r2SCAN meta-GGA gives Cr₆FeNi₅ (space group Immm) a net magnetic moment μ of 1.80 μB per atom. BEEF-vdW gives SrVO₃ (space group P2₁/m) a net magnetic moment μ of 0.20 μB per atom. r2SCAN meta-GGA gives UAu₂ (space group Cmmm) (+3% (001) biaxial strain, out-of-plane dimension fixed) a net magnetic moment μ of 0.00 μB per atom. LAK predicts that MgNi₂Ga (space group Fm3̄m) (same cell size and shape as MgPd₂Ga) (remark: doubtful) has a net magnetic moment μ of 0.32 μB per atom. GGA-PBEsol predicts that Mn₅P₃ (space group I4/mcm) has a net magnetic moment μ of 0.94 μB per atom. HSE06 hybrid DFT predicts that NiAgPd2Au2 (space group P3m1) (on the lattice of NiAgPd2In2) has a net magnetic moment μ of 0.17 μB per atom. GGA-PBEsol gives Sn₂CrTe₂F₂ (space group P4̄m2) ((001)-plane biaxial strain: +1.5%) (remark: not the ground state) a net magnetic moment μ of 0.00 μB per atom. rMS-RPBEl predicts that AgMnTe2 (space group Cm) has a net magnetic moment μ of 0.00 μB per atom. HSE06 hybrid DFT gives FeCo₃Ni₃ (space group P6₃/m) (-3.6% (0001) biaxial strain, out-of-plane dimension fixed) a net magnetic moment μ of 1.46 μB per atom. r2SCAN meta-GGA gives CrPd2Zn6 (space group C2/m) a net magnetic moment μ of 0.45 μB per atom. AM05 predicts that MnFe₃Te₄ (space group P4̄2m) has a net magnetic moment μ of 0.05 μB per atom. HISS gives RbPrCdSe₃ (space group Cmcm) a net magnetic moment μ of 0.33 μB per atom.